compound & case & method & remark & C_Q (e²qQ/h) of ⁶⁷Zn [MHz] & EFG asymmetry parameter η \\
\hline
a-InGaZnO$_{4}$ (cooling rate 3 K/ps) & Zn atom (bonded to 4 O; to 5 O without the defect; 2.79 Å from the defect) at an O vacancy (charge 0; the missing O was bonded to 1 In, 1 Ga and 1 Zn; nearest metals In at 1.7 Å, Zn at 2.0 Å, Ga at 2.1 Å, Zn at 2.8 Å and Ga at 3.1 Å) & r2SCAN & such values missed their lab check; a learned potential made the glass; it may ionize in a larger cell & 20.0 & 0.73 \\